Calculated properties

* Ca3GaIn2Mg3 in P-62m, hexagonal: r²SCAN unscreened plasma energy of free electrons 4.08 eV, least unscreened plasma energy over polarisations 3.31 eV, lowest plasmon 11.51 eV, plasmonic quality −ε1/ε2 at 633 nm 0.56, sunlight absorbed by an opaque piece 35 %, daylight through a 10 nm film 27 %
* Zr2Ru5AlB2 in P4/mbm: r²SCAN unscreened plasma energy of free electrons 3.54 eV, least unscreened plasma energy over polarisations 2.62 eV, lowest plasmon 22.19 eV, sunlight absorbed by an opaque piece 48 %, daylight through a 10 nm film 24 %, width of hyperbolic range 0.00 eV
* B2HfTa in Amm2, orthorhombic: r²SCAN unscreened plasma energy of free electrons 5.09 eV, least unscreened plasma energy over polarisations 3.65 eV, lowest plasmon 21.89 eV, sunlight absorbed by an opaque piece 48 %, daylight through a 10 nm film 26 %, width of hyperbolic range 0.19 eV
* CN2Ta6 in P-31m, trigonal: r²SCAN unscreened plasma energy of free electrons 3.99 eV, least unscreened plasma energy over polarisations 3.57 eV, lowest plasmon 22.89 eV, sunlight absorbed by an opaque piece 46 %, daylight through a 10 nm film 20 %, width of hyperbolic range 0.00 eV
* AlNY2Zr in P4/mmm, tetragonal: r²SCAN unscreened plasma energy of free electrons 3.96 eV, least unscreened plasma energy over polarisations 3.78 eV, lowest plasmon 14.15 eV, sunlight absorbed by an opaque piece 49 %, daylight through a 10 nm film 19 %, width of hyperbolic range 0.00 eV
* F6LiPt in R-3, rhombohedral: r²SCAN unscreened plasma energy of free electrons 0.78 eV, lowest plasmon 0.84 eV, width of clear window above plasmon 1.23 eV, sunlight absorbed by an opaque piece 86 %, daylight through a 10 nm film 78 %, width of hyperbolic range 0.08 eV
* Ge3InLa2Ni4 in P-4m2, tetragonal: r²SCAN unscreened plasma energy of free electrons 4.08 eV, least unscreened plasma energy over polarisations 3.28 eV, lowest plasmon 14.28 eV, plasmonic quality −ε1/ε2 at 633 nm 0.09, sunlight absorbed by an opaque piece 43 %, daylight through a 10 nm film 35 %
* Pt2Rh3Ti4 in C2/m, monoclinic: r²SCAN unscreened plasma energy of free electrons 2.94 eV, least unscreened plasma energy over polarisations 2.19 eV, lowest plasmon 12.70 eV, sunlight absorbed by an opaque piece 41 %, daylight through a 10 nm film 16 %, width of hyperbolic range 0.00 eV
* Co2LaZn in R-3m, rhombohedral: r²SCAN unscreened plasma energy of free electrons 3.16 eV, least unscreened plasma energy over polarisations 2.84 eV, lowest plasmon 12.14 eV, plasmonic quality −ε1/ε2 at 633 nm 0.27, sunlight absorbed by an opaque piece 39 %, daylight through a 10 nm film 27 %
* Ga2LaPtRh in P4/nmm, tetragonal: r²SCAN unscreened plasma energy of free electrons 3.89 eV, least unscreened plasma energy over polarisations 2.76 eV, lowest plasmon 13.58 eV, plasmonic quality −ε1/ε2 at 633 nm 0.15, sunlight absorbed by an opaque piece 40 %, daylight through a 10 nm film 28 %
* Al6MgRu5 in Immm, orthorhombic: r²SCAN unscreened plasma energy of free electrons 3.76 eV, least unscreened plasma energy over polarisations 3.03 eV, lowest plasmon 22.08 eV, sunlight absorbed by an opaque piece 48 %, daylight through a 10 nm film 27 %, width of hyperbolic range 0.00 eV
* AlGa2Ni4Sc in R-3m, rhombohedral: r²SCAN unscreened plasma energy of free electrons 5.55 eV, least unscreened plasma energy over polarisations 5.16 eV, lowest plasmon 16.14 eV, plasmonic quality −ε1/ε2 at 633 nm 0.03, sunlight absorbed by an opaque piece 42 %, daylight through a 10 nm film 31 %
* SrMg5Cu2 in Immm: r²SCAN unscreened plasma energy of free electrons 5.84 eV, least unscreened plasma energy over polarisations 5.47 eV, lowest plasmon 10.22 eV, plasmonic quality −ε1/ε2 at 633 nm 1.3, sunlight absorbed by an opaque piece 21 %, daylight through a 10 nm film 34 %
* LaYPd4In2 in P-6m2: r²SCAN unscreened plasma energy of free electrons 4.70 eV, least unscreened plasma energy over polarisations 3.45 eV, lowest plasmon 11.25 eV, plasmonic quality −ε1/ε2 at 633 nm 0.91, sunlight absorbed by an opaque piece 38 %, daylight through a 10 nm film 53 %
* CuScZn3 in P21/m, monoclinic: r²SCAN unscreened plasma energy of free electrons 4.49 eV, least unscreened plasma energy over polarisations 4.17 eV, lowest plasmon 12.62 eV, plasmonic quality −ε1/ε2 at 633 nm 0.34, sunlight absorbed by an opaque piece 35 %, daylight through a 10 nm film 24 %
* Au8InMg2 in Immm, orthorhombic: r²SCAN unscreened plasma energy of free electrons 6.24 eV, least unscreened plasma energy over polarisations 4.87 eV, plasmonic quality −ε1/ε2 at 633 nm 1.4, sunlight absorbed by an opaque piece 22 %, daylight through a 10 nm film 30 %, width of hyperbolic range 0.00 eV
* SrMg5Au2 in Immm: r²SCAN unscreened plasma energy of free electrons 5.55 eV, least unscreened plasma energy over polarisations 5.14 eV, lowest plasmon 9.66 eV, plasmonic quality −ε1/ε2 at 633 nm 1.2, sunlight absorbed by an opaque piece 23 %, daylight through a 10 nm film 33 %
* AgAu7Ga3 in C2/m, monoclinic: r²SCAN unscreened plasma energy of free electrons 5.85 eV, least unscreened plasma energy over polarisations 5.54 eV, lowest plasmon 10.58 eV, plasmonic quality −ε1/ε2 at 633 nm 1.2, sunlight absorbed by an opaque piece 24 %, daylight through a 10 nm film 25 %
* La2Ir2In in Immm: r²SCAN unscreened plasma energy of free electrons 3.34 eV, least unscreened plasma energy over polarisations 2.65 eV, lowest plasmon 11.98 eV, sunlight absorbed by an opaque piece 45 %, daylight through a 10 nm film 29 %, width of hyperbolic range 0.00 eV
* Cu2CoGa in P4/mmm: r²SCAN unscreened plasma energy of free electrons 6.41 eV, least unscreened plasma energy over polarisations 6.01 eV, lowest plasmon 15.59 eV, plasmonic quality −ε1/ε2 at 633 nm 0.00, sunlight absorbed by an opaque piece 38 %, daylight through a 10 nm film 22 %
* Hf5Rh4Ru in P4/mmm, tetragonal: r²SCAN unscreened plasma energy of free electrons 5.65 eV, least unscreened plasma energy over polarisations 5.28 eV, lowest plasmon 12.29 eV, plasmonic quality −ε1/ε2 at 633 nm 0.27, sunlight absorbed by an opaque piece 41 %, daylight through a 10 nm film 46 %
* AlCrIr2 in I4/mmm, tetragonal: r²SCAN unscreened plasma energy of free electrons 3.05 eV, lowest plasmon 21.38 eV, sunlight absorbed by an opaque piece 43 %, daylight through a 10 nm film 14 %, mean interband ε2 from 800 to 2500 nm 25
* Au12Pd5Sr2 in R-3m, rhombohedral: r²SCAN unscreened plasma energy of free electrons 4.26 eV, least unscreened plasma energy over polarisations 3.85 eV, plasmonic quality −ε1/ε2 at 633 nm 0.20, sunlight absorbed by an opaque piece 40 %, daylight through a 10 nm film 29 %, width of hyperbolic range 0.00 eV
* AgAu4Ca5 in P4/mmm, tetragonal: r²SCAN unscreened plasma energy of free electrons 6.39 eV, lowest plasmon 10.68 eV, plasmonic quality −ε1/ε2 at 633 nm 0.74, sunlight absorbed by an opaque piece 30 %, daylight through a 10 nm film 51 %, width of hyperbolic range 0.00 eV